First-principles data

crystal, symmetry, theory, result
CsBr3, Pnma, r2SCAN+rVV10, volume 38 Å³ per atom
YPoSe, Immm, "r2SCAN+rVV10, from the optical spectrum", plasma energy of the free electrons 4.35 eV
WOBr3, C2/m, DFT-HSE06, calculated least direct gap 1.34 eV
TiNaCsO3, Cmcm, DFT-r2SCAN, electronic permittivity by r2SCAN 3.45
BaTiSiO5, Cc, DFT-r2SCAN, net moment 0.0 μB per atom
InLuRb2F6, Fm-3m, r2SCAN+rVV10, net moment 0.0 μB per atom
Ca2NaSiN3, C2/m, "r2SCAN, of the electrons alone, at long wavelengths", refractive index 2.151; birefringence 0.090
CsBi2ClF6, Imm2, a fit to the RPA's screening (on r2SCAN's bands), inverse range of the screening 1.30 Å⁻¹